Calculated properties

## K3Bi2ScTe6 (space group C2/m)
r2SCAN+rVV10 results
CBM effective mass: 0.72 m_0

## Rh₆Ti₅Zn (space group Immm)
DFT (r2SCAN) results
NN Ti–Rh separation: 2.62 Å
NN Rh–Zn separation: 2.68 Å

## LiLa2Rh4As3 (space group P-4m2)
DFT (r2SCAN) results
n(As 4s) per atom summed over filled states: 1.5
barycentre of the filled part of the As 4s band referenced to the Fermi energy: -11.93 eV
n(As 4p) per atom summed over filled states: 3.5
barycentre of the filled part of the As 4p band referenced to the Fermi energy: -4.25 eV

## GeMnYb (space group P6̄2m)
DFT (r2SCAN) results
volume-specific absorption cross-section σ_abs/V of a small sphere in H₂O (400–700 nm): 14 μm²/μm³
volume-specific absorption cross-section σ_abs/V of a small sphere in H₂O (700–1350 nm): 4.6 μm²/μm³